Calculated properties

a mean-field microkinetic model on RPBE//rev-vdW-DF2 (worse than guessing on published processes) run on thermal ALD of Mo on Mo(110) using MoF5 followed by AlH3(N(CH3)3), doses: 10 Pa for 2 s then 100 Pa for 10 s, with 5 s purges (remark: this model missed its lab check; some by-products' volatility is assumed; saturation is unsure, as dense layers rebuild the surface; the cycles deposit an excess of the co-reactant's metal, off the film's composition, with solid C favoured; the co-reactant alone keeps depositing its own metal) finished: net growth per cycle (GPC) of Mo at 400 °C = 18 atoms/nm²
a mean-field microkinetic model on RPBE//rev-vdW-DF2 (worse than guessing on published processes) run on thermal atomic layer deposition of MoSi2 on the Si-terminated (10-11) surface of hexagonal MoSi2 using sequential MoCl5, Si2Cl6 and H2 pulses, doses: 10 Pa for 2 s then 100 Pa for 10 s then 100 Pa for 10 s, with 5 s purges (remark: this model missed its lab check; some by-products' volatility is assumed; saturation is unsure, as dense layers rebuild the surface; etching; that may be false, as this functional puts deposition too far uphill; the amount may depend on the film's assumed reach) finished: net growth per cycle (GPC) of Mo at 400 °C = -5.0 atoms/nm², net growth per cycle (GPC) of Si at 400 °C = -10 atoms/nm²
a mean-field microkinetic model on optB88-vdW//rev-vdW-DF2 (worse than guessing on published processes) run on thermal AB-cycle ALD of Mo5Si3 (A = Mo(C6H6)2, B = SiH2I2) on Si-terminated Mo5Si3(110), doses: 10 Pa for 2 s then 100 Pa for 10 s, with 5 s purges (remark: this model missed its lab check; the model has no sink for the precursor's carbon, so any that stays limits growth; some by-products' volatility is assumed; no growth of Mo5Si3, with solid SiC favoured; that may be false, as this functional puts deposition too far uphill; the lack of growth may be false, as a ligand can't leave in the model) finished: net growth per cycle (GPC) of Mo at 200 °C = 0.00 atoms/nm², net growth per cycle (GPC) of Si at 200 °C = 0.00 atoms/nm², net growth per cycle (GPC) of Mo at 300 °C = 0.00 atoms/nm², net growth per cycle (GPC) of Si at 300 °C = 0.00 atoms/nm²